| Crystal | System | Theory | Remark | Difference of the Ge 2p binding energy from that of gaseous GeH4 (the solid's counted from the valence band maximum of Ge, and the gas's from the vacuum level) [eV] |
|---|---|---|---|---|
| GeO2/Ge(001) interface | mean line of the regular Ge atoms inside the amorphous GeO2 in a stack | HSE06 ΔSCF | one small model of the interface; includes this model's interface dipole | -5.15 |